[r2SCAN+rVV10] vacuum-separated HfO2 (011) slab containing 8 cation planes and constructed from the non-centrosymmetric orthorhombic structure (space group Pca2_1), polar along c, added Cl⁻/H⁺ ion pairs at 1 per 37 Å² cell, anion on the positive face and cation on the negative (remark: not checked against measurements; sensitive to the arrangement of H): difference in vacuum energy level, positively poled face minus negatively poled face = 2.72 eV
[PBEsol on r2SCAN+rVV10 geometries] a free-standing (011) film of 8 cation layers cut from polar orthorhombic (Pca21) ZrO2, polar axis c, 1×2 cell, with 1 × (F⁻ added on the positive face and O replaced by F on the negative face) per 76 Å² cell (remark: not checked against measurements; it may have no barrier to the lower form; only metastable): difference in vacuum energy level, positively poled face minus negatively poled face = 0.18 eV
[r2SCAN on r2SCAN+rVV10 geometries] vacuum-separated Hf0.5Zr0.5O2 (101) slab containing 8 cation planes and constructed from the non-centrosymmetric orthorhombic structure (space group Pca2_1), 1 OH⁻ attached to the positive polar surface and 1 H⁺ to the negative one per 74 Å², 1×2 in-plane supercell, polar c axis, Hf planes alternating with Zr planes (remark: not checked against measurements; sensitive to the arrangement of H): difference in vacuum energy level, positively poled face minus negatively poled face = -0.70 eV